Simulation summary

Task: estimate the ωB97M-V//ωB97X-D3(BJ) result for gaseous Si(iPr)F2 (name: difluoro(isopropyl)silicon).
Answer: rms radius of the hole orbital for vertical ionization 1.7 angstrom

Q: What does rev-vdW-DF2 give for an ordered monolayer of the phosphonic acid C12H27O3P (R-PO(OH)2 → RPO3H* + ½ H2, R = dodecyl) on clean copper (111) surface (3.64 molecules per nm², 1 per cell) (remark: not checked against measurements)?
A: The grafting energy per molecule from the vapour onto the ungrafted surface (favourable when negative) is -2.23 eV, the area-normalised energy of reaction between the uncoated substrate and the vapour (negative when exothermic) is -8.1 eV/nm² and the Φ_bare is 5.07 eV.

Q: What does CCSD(T)//ωB97X-D3(BJ) give for the gas-phase dissociative ionization e⁻ + Cu(PMe3) → Cu⁺ + PMe3 + 2 e⁻ (remark: not checked against measurements)?
A: The thermochemical threshold at 0 K is 8.69 eV.

Task: estimate the optB88-vdW//rev-vdW-DF2 result for an adlayer of TiCp on Si-terminated C49-TiSi2(021) (axes a < c < b) (1.36 nm² cell) (remark: not checked against measurements; at best metastable in rev-vdW-DF2; a forced packing, past saturation).
Answer: E_f per adsorbate at 5.2 nm⁻² (average, referenced to Ti(s), CH₄(g) and H₂(g)) 4.45 eV

Q: What does rev-vdW-DF2 give for CHCHCCHCH(ads) on PtSi(011) (b < a < c setting) with outermost Si layer?
A: The Bader net charge Q_ads is -2.02 e, the work function change upon adsorption at one adsorbate per 1.58 nm² is -0.42 eV and the highest harmonic wavenumber of the adsorbate is 3028 cm⁻¹.

Task: estimate the scalar-relativistic r2SCAN result for the Ar + Pb system (two neutral atoms in free space) (lowest electronic state found, relative to the separate atoms) (remark: not checked against measurements; lacks spin-orbit coupling, which matters here).
Answer: E_int at R = 1 Å 182.4 eV, E_int at R = 1.1 Å 123.4 eV, E_int at R = 1.2 Å 84.71 eV, E_int at R = 1.3 Å 58.57 eV, E_int at R = 1.4 Å 40.61 eV and E_int at R = 1.5 Å 28.19 eV

Q: What does r2SCAN+rVV10 give for a free-standing (100) film of 8 cation layers cut from tetragonal (P42/nmc) HfO2 (indexed on a 3.6 × 3.6 × 5.2 Å cell, with 1 × (O replaced by NH) on each face per 37 Å² cell) (remark: not checked against measurements; the film left that phase as it relaxed, and what it became depends on the search)?
A: The excess normal force per unit width per face along the 5.16 Å cell edge (positive in tension) is -7.91 N/m, the surface excess stress per side of the slab, at right angles to the 5.16 Å cell axis (negative if compressive) is 10.35 N/m and the magnitude of the excess shear stress per face along the 5.16 Å cell edge is 0.03 N/m.

Q: What does r2SCAN-D4//ωB97X-D3(BJ) give for the gas-phase ion-pair formation e⁻ + C2F5I → CF2ICF2⁺ + F⁻ + e⁻ (parent molecule: pentafluoroiodoethane) (remark: not checked against measurements)?
A: The thermochemical threshold at 0 K is 10.21 eV.

Task: estimate the HISS result for the O-site N dopant in a-InGaZnO₄ (at an O site originally bonded to Ga at 1.91 Å, In at 2.14 Å, In at 2.26 Å, In at 2.33 Å) (remark: a learned potential made the glass; not checked against measurements, and a related check on crystals missed; a single hole may be bound too weakly; one site in one model).
Answer: donor ionization energy (+/0) 1.91 eV, (0/−) acceptor level below the conduction band 1.25 eV, (+/0) donor level above the valence band 1.52 eV and acceptor ionization energy (0/−) 2.18 eV

Q: What does PBEsol ΔSCF on r2SCAN+rVV10 geometries give for a C atom (in a molecule with no bond to the surface; bonded to 2 H and 2 C; one of 2 alike) of intact adsorbed tricarbonyl(1,3-cyclohexadiene)ruthenium on am-SiO₂ with a surface OH concentration of 4.1 per nm² (coverage 0.69 per nm²) (remark: its lab check passed, but had no case like this; one small patch, and a learned potential made the glass; the surface is metastable, as it has a lower form)?
A: The carbon 1s ionisation energy referred to the adsorbate-free surface's vacuum level after calibration against a single measured line is 290.13 eV.

Task: estimate the LAK on r2SCAN geometries result for a Zn atom (bonded to 4 O at 1.89 to 1.99 Å) in a-GaZnO (Ga:Zn = 2:1) (defect-free, quenched sample 1) (remark: such values missed their lab check; a learned potential made the glass).
Answer: QCC C_Q for Zn-67 25.7 MHz

Q: What does PBE0-D3(BJ)//ωB97X-D3(BJ) give for the dissociation of ScCl₃(CO) into ScCl₂(CO) and Cl in the gas phase (remark: not checked against measurements)?
A: The bond strength (BDE, 0 K) is 4.61 eV.